First-principles data

Formula, Symmetry, Theory, Formation enthalpy [eV/atom]
CsBaVSe₄, P2₁/m, r2SCAN+rVV10, -1.5
Li₂PaF₆, P3̄1m, DFT-r2SCAN, -3.7
orthorhombic OsB₂, -, DFT-r2SCAN, -0.2
Hf6WBi2, P-62m, DFT-r2SCAN, -0.1
MnRhTaO6, P42nm, r2SCAN+U, -2.1
Ti₄InC₃, P6₃/mmc, DFT-r2SCAN, -0.9
CsTlZnBr₄, P2₁/m, r2SCAN+rVV10, -1.3
Ca₃Zn₂Ga, P4/mmm, DFT-r2SCAN, -0.3